We ran DFT-LDA on InGaAlB2Sb5 [Cm, #8] (remark: doubtful: it includes the strain energy of another functional's geometry) and found that its enthalpy of mixing ΔH_mix from the Cm end members InGaAl3Sb5 and InGaB3Sb5 is 39.03 meV atom⁻¹.